Simulation summary

[GGA-PBEsol] individual Al adatom at the Pd(111) B-step with triangular microfacets (remark: the adatom is metastable, as it's lower once it enters or rearranges the surface; the program warned about an electronic state): shortest distance to an Pd atom at the bottom of the step = 2.37 angstrom, Bader atomic charge at the step foot = 1.50 e, unsigned Hirshfeld atomic spin moment at the foot of the step = 0.00 μ_B
[r²SCAN+rVV10] lone cobalt adatom on a pseudomorphic Pd monolayer film on Cu(111) (remark: a lower site may have been missed; the added element's arrangement is assumed): adatom–Pd bond length (shortest) at the lowest-barrier diffusion transition state = 2.38 angstrom, height above the topmost atom of the clean surface at the saddle point of the lowest-barrier hop = 2.06 angstrom, net Bader charge at the saddle point of the lowest-energy hopping path = 0.48 e, unsigned Hirshfeld spin moment of the adatom in the transition state for the easiest hop = 2.50 μ_B